According to PBEsol, HfTiMoPt in #99 has a density of states within about 0.2 eV of the Fermi energy of 0.698 states/eV per atom and a mean Fermi velocity ⟨vF⟩ of 3.557 10⁵ m/s.

According to PET-MAD-S 1.6+D3(BJ) (machine-learned potential), InAlCl6 in C2 (+1% biaxial strain in the (001) plane) (remark: without LO-TO splitting) has a top zone-centre optical mode of 369 cm-1.